According to r²SCAN+rVV10, germanium-tellurium-selenium glass (50 at.% Ge, 23 at.% Te and 27 at.% Se) (remark: a learned potential made the glass) has an electronic dielectric constant of 15.8 and a static dielectric constant of 30.1.
At the r²SCAN+rVV10 level, amorphous Ta74Ti26 oxide (remark: a learned potential made the glass) shows an electronic dielectric constant of 4.69 and a static dielectric constant of 23.1.
According to r²SCAN+rVV10, IGTO glass (In:Sn:Ga = 39:38:23) (remark: a learned potential made the glass) has an electronic dielectric constant of 4.23 and a static dielectric constant of 15.4.
According to r²SCAN+rVV10, germanium-tellurium-selenium glass (30 at.% Ge, 57 at.% Te and 13 at.% Se) (remark: a learned potential made the glass) has an electronic dielectric constant of 13.6 and a static dielectric constant of 23.0.